Simulation summary

- ε-Ni3N, r2SCAN structure: hybrid DFT (HSE06) product of bulk resistivity and electron mean free path for current along a, with constant mean free path 19.2 ×10⁻¹⁶ Ω m², c-axis ρ₀λ figure of merit in the constant-mean-free-path approximation 9.65 ×10⁻¹⁶ Ω m², resistivity-mean free path product ρλ in the constant-λ approximation (from the orientationally averaged conductivity) 14.5 ×10⁻¹⁶ Ω m²
- IrCuAl2 [Cmme, no. 67], r2SCAN structure, axes a < c < b: LAK product of bulk resistivity and electron mean free path for current along a, with constant mean free path 59.7 ×10⁻¹⁶ Ω m², resistivity–mean free path product for transport along b, constant-λ approximation 76.5 ×10⁻¹⁶ Ω m², c-axis ρ₀λ figure of merit in the constant-mean-free-path approximation 140 ×10⁻¹⁶ Ω m², resistivity-mean free path product ρλ in the constant-λ approximation (from the orientationally averaged conductivity) 81.2 ×10⁻¹⁶ Ω m²
- ZrPtGa [P-62m, no. 189], r2SCAN structure: DFT (r2SCAN) product of bulk resistivity and electron mean free path for current along a, with constant mean free path 418 ×10⁻¹⁶ Ω m², c-axis ρ₀λ figure of merit in the constant-mean-free-path approximation 9.68 ×10⁻¹⁶ Ω m², resistivity-mean free path product ρλ in the constant-λ approximation (from the orientationally averaged conductivity) 27.7 ×10⁻¹⁶ Ω m²
- Ti3AlC [Pm-3m, no. 221], r2SCAN structure: hybrid DFT (HSE06) (remark: the lattice has imaginary phonons at 295 K in one or more functionals) ρ₀ × λ, isotropic constant electron mean free path 16.7 ×10⁻¹⁶ Ω m²
- hexagonal Mg2Ni, r2SCAN structure: DFT (PBEsol) product of bulk resistivity and electron mean free path for current along a, with constant mean free path 16.8 ×10⁻¹⁶ Ω m², c-axis ρ₀λ figure of merit in the constant-mean-free-path approximation 11.8 ×10⁻¹⁶ Ω m², resistivity-mean free path product ρλ in the constant-λ approximation (from the orientationally averaged conductivity) 14.7 ×10⁻¹⁶ Ω m²
- MnP-type IrSi [Pnma]: RPBE (remark: not checked against measurements; the phonons aren't converged; the lattice has imaginary phonons at 295 K in one or more functionals) product of bulk resistivity and electron mean free path for current along a, with constant mean free path 55.4 ×10⁻¹⁶ Ω m², resistivity–mean free path product for transport along b, constant-λ approximation 8.16 ×10⁻¹⁶ Ω m², c-axis ρ₀λ figure of merit in the constant-mean-free-path approximation 23.5 ×10⁻¹⁶ Ω m², directionally averaged resistivity–mean free path product, constant-λ approximation 16.4 ×10⁻¹⁶ Ω m²
- Hf3As2 [Pnma, no. 62], r2SCAN structure, axes b < c < a: DFT (PBEsol) product of bulk resistivity and electron mean free path for current along a, with constant mean free path 34.2 ×10⁻¹⁶ Ω m², resistivity–mean free path product for transport along b, constant-λ approximation 33.0 ×10⁻¹⁶ Ω m², c-axis ρ₀λ figure of merit in the constant-mean-free-path approximation 26.4 ×10⁻¹⁶ Ω m², resistivity-mean free path product ρλ in the constant-λ approximation (from the orientationally averaged conductivity) 30.8 ×10⁻¹⁶ Ω m²
- NbBe12 [I4/mmm, no. 139], r2SCAN structure: DFT (r2SCAN) product of bulk resistivity and electron mean free path for current along a, with constant mean free path 20.4 ×10⁻¹⁶ Ω m², c-axis ρ₀λ figure of merit in the constant-mean-free-path approximation 11.1 ×10⁻¹⁶ Ω m², resistivity-mean free path product ρλ in the constant-λ approximation (from the orientationally averaged conductivity) 15.9 ×10⁻¹⁶ Ω m²